With r²SCAN+rVV10, we obtain for a Rh(001) coating on SrSnO<sub>3</sub>(001) (remark: this method failed a lab check: a work of adhesion's change between two substrates) a W<sub>sep</sub> of 2.28 J/m^2, an interfacial work of adhesion (bounded above by 2γ of the metal) of 2.28 J/m^2 and a wetting angle of 105 °.

Calculations on tetragonal CuAlS<sub>2</sub>(103) on top of tetragonal CuInS<sub>2</sub>(103) with r²SCAN+rVV10 yield a W<sub>sep</sub> of 1.83 J/m^2, a shortest interatomic distance across the interface of 2.27 Å and an interface dipole (ID) of -0.0542 eV.

Calculations on cubic LuS(100) on top of cubic SrO(100) with r²SCAN+rVV10 (remark: this method failed a lab check: work of separation) yield a W<sub>sep</sub> of 1.30 J/m^2.

With r²SCAN+rVV10, we obtain for Fm-3m SrS(100) on Fm-3m CaSe(100) a W<sub>sep</sub> of 1.10 J/m^2, a shortest interatomic distance across the interface of 2.93 Å and an interface dipole (ID) of -0.761 eV.